Calculated properties

Formula & System & Method & Remark & Result \\
\hline
N diffusion along the Σ3 (112)[1-10] symmetric tilt grain boundary in bcc Ta & - & RPBE & the same calculation in r2SCAN missed its lab check & nitrogen interstitial migration energy in the [1$\bar{1}$0] direction 1.84 eV; nitrogen interstitial migration energy in the [11$\bar{1}$] direction 1.82 eV \\
Ag_2/β-Si$_3$N$_4$(10$\bar{1}$0), NH$_2$ density 4.5 nm⁻², NH density 4.5 nm⁻² & unreacted with the surface & PBEsol & the same calculation in r2SCAN+rVV10 missed its lab check; may include a change of the surface itself & E(heaped or upright) − E(flat-lying) 0.45 eV \\